Computed values

RbKZn2P2 in P-3m1 by WC → reciprocal of the direction-averaged inverse hole effective mass 0.183 m_e
GePd2S6Si in Cm by TASK → reciprocal of the direction-averaged inverse hole effective mass 1.141 m_e